First-principles data

O2 on the SrO-terminated, hydroxylated tetragonal SrTiO3(001) surface (3.3 nm⁻² OH bridging two Sr atoms, 3.3 nm⁻² lattice OH), molecular adsorbate, areal density 0.83 nm⁻²; r²SCAN+rVV10 (remark: the real surface's reconstruction is left out; the surface is metastable, as it has a lower form); shortest bond length between an O atom of the adsorbate and an Sr atom of the surface 3.09 Å; largest Δd(O-O) on adsorption 0.000 Å